Simulation summary

monoclinic LaAsP₂ (space group C2/m, No. 12), -3% biaxial strain in the (010) plane; GGA-PBE; density of states N(E) averaged over approximately E_F ± 0.2 eV: 0.371 states/eV per atom; strain energy per atom: 16.08 meV atom⁻¹; direction-averaged in-plane stress σ_ip (positive for tension): -4.107 GPa
dhcp Al, +2% biaxial strain in the (0001) plane; GGA-PBEsol; density of states N(E) averaged over approximately E_F ± 0.2 eV: 0.423 states/eV per atom; mean carrier speed at the Fermi energy: 12.78 10⁵ m/s; strain energy per atom: 6.908 meV atom⁻¹; direction-averaged in-plane stress σ_ip (positive for tension): 2.757 GPa
tetragonal W₃Ta₃N₄ (space group P4mm, No. 99); GGA-PBEsol; density of states N(E) averaged over approximately E_F ± 0.2 eV: 0.289 states/eV per atom
MoVTe4 (space group P-6m2); vdW-DF-cx; density of states N(E) averaged over approximately E_F ± 0.2 eV: 0.247 states/eV per atom; spin polarisation near the Fermi level: -30.14 %; max. atomic spin moment m_s: 0.969 μB
tetragonal Ni₅Fe₂Mn₃ (space group P4/mmm, No. 123); GGA-PBEsol; density of states N(E) averaged over approximately E_F ± 0.2 eV: 0.949 states/eV per atom; spin polarisation near the Fermi level: -62.66 %; max. atomic spin moment m_s: 3.513 μB
YNiGa3 (space group Cmmm); GGA-PBE (remark: doubtful); density of states N(E) averaged over approximately E_F ± 0.2 eV: 0.535 states/eV per atom
B2 MgAu (space group Pm-3m); GGA-PBEsol; density of states N(E) averaged over approximately E_F ± 0.2 eV: 0.271 states/eV per atom; mean carrier speed at the Fermi energy: 13.05 10⁵ m/s; polycrystalline shear modulus in the Voigt-Reuss-Hill approximation: 33.20 GPa; aggregate Young's modulus Y (VRH): 89.05 GPa; elastic stiffness constant C11: 112.0 GPa; elastic stiffness constant C12: 84.15 GPa
trigonal AlWN₂ (space group P3m1, No. 156), +3% biaxial strain in the (0001) plane, other dimensions held; GGA-PBE; density of states N(E) averaged over approximately E_F ± 0.2 eV: 0.737 states/eV per atom; mean carrier speed at the Fermi energy: 2.247 10⁵ m/s; strain energy per atom: 30.07 meV atom⁻¹; direction-averaged in-plane stress σ_ip (positive for tension): 13.67 GPa
trigonal VS₂ (space group P-3m1, No. 164); GGA-PBEsol; density of states N(E) averaged over approximately E_F ± 0.2 eV: 0.677 states/eV per atom; mean carrier speed at the Fermi energy: 3.470 10⁵ m/s
Mn3AgZn4 (space group Cmmm), on the lattice of Mn3CuZn4; WC; density of states N(E) averaged over approximately E_F ± 0.2 eV: 0.637 states/eV per atom; spin polarisation near the Fermi level: -41.56 %; max. atomic spin moment m_s: 2.927 μB
C16 NiZr₂ (space group I4/mcm, No. 140); r²SCAN; density of states N(E) averaged over approximately E_F ± 0.2 eV: 0.940 states/eV per atom
trigonal PtCoFe (space group P3m1, No. 156); GGA-PBE; density of states N(E) averaged over approximately E_F ± 0.2 eV: 1.137 states/eV per atom; mean carrier speed at the Fermi energy: 2.779 10⁵ m/s; spin polarisation near the Fermi level: -68.73 %; max. atomic spin moment m_s: 2.761 μB
tetragonal MoTiBa₂O₆ (space group P4/mmm, No. 123), -3.6% uniaxial strain along [110]; r2SCAN+rVV10; density of states N(E) averaged over approximately E_F ± 0.2 eV: 0.220 states/eV per atom
cubic Ni₃Ti (space group Pm-3m, No. 221), on the lattice of TiPt3; DFT-LDA; density of states N(E) averaged over approximately E_F ± 0.2 eV: 1.139 states/eV per atom; mean carrier speed at the Fermi energy: 1.096 10⁵ m/s; max. atomic spin moment m_s: 0.000 μB
tetragonal Bi₆YNa (space group P4/mmm, No. 123), at 6 GPa; GGA-PBEsol; density of states N(E) averaged over approximately E_F ± 0.2 eV: 0.444 states/eV per atom
CaCu5-type SrCu5 (space group P6/mmm), +4.5% biaxial strain in the (0001) plane; AM05; density of states N(E) averaged over approximately E_F ± 0.2 eV: 0.432 states/eV per atom; strain energy per atom: 23.05 meV atom⁻¹; direction-averaged in-plane stress σ_ip (positive for tension): 5.399 GPa